near-interface oxygen vacancy in a-Al2O3/a-In3GaZn2O8, 5.2 Å from interface 2 in a-Al2O3, coordinated by 3 Al
functional: TASK
remark: one site in one model; one charge is only metastable; the glass itself may hold the carrier; the same calculation in HSE06 missed its lab check
transition level above valence band of amorphous In3GaZn2O8 (+1/0): 2.54 eV